DFT results

crystal  space group  case  functional  result
Cs2LiIrBr6  P-3m1  Te substituting for Br, 1 in 18  PET-OMat-S (machine-learned potential)  substitution energy 2.0 eV
BaAu₂In  R3̄m  neutral Au vacancy, 32-atom cell  HSE06  electronic density of states near the Fermi level (within about 0.4 eV) 0.479 states/eV per atom
Ti3Ir2Pt  -  (101) film, about 11 Å thick ({301} on the underlying tetragonal axes)  vdW-DF2  workfunction 4.6 eV
GdAuSn  P63mc  (10-10) surface, 12.1 Å film  MACE-MPA-0 (machine-learned potential)  surface energy 1.1 J m-2
NaTl₃Br₄  Cmmm  neutral Tl vacancy (site 2 of 2), 32-atom cell, from the pure elements  PET-MAD-S 1.6 (machine-learned potential)  E_form 1.6 eV
RhCo₂(100) slab  P4/nmm  5.2 Å film  r2SCAN  workfunction 4.5 eV
ScGeSe₃  Cmc2₁  2D sheet, 2 layers  r2SCAN+rVV10  cleavage energy Ecl 0.3 J m-2
Sn₂PbSi₃C₄Ge₂  P1  -  PET-OMat-S (machine-learned potential)  Debye temperature (elastic) 327.5 K